| crystal | symmetry | system | theory | result |
|---|---|---|---|---|
| tetragonal Be3CdO4 | I-42m, #121 | - | r2SCAN | directionally averaged hole effective mass (harmonic mean) 2.295 m_e |
| Zn2NBr | - | two-dimensional crystal, under an in-plane biaxial strain of -2% | LDA | theoretical minimum direct band gap 0.929 eV |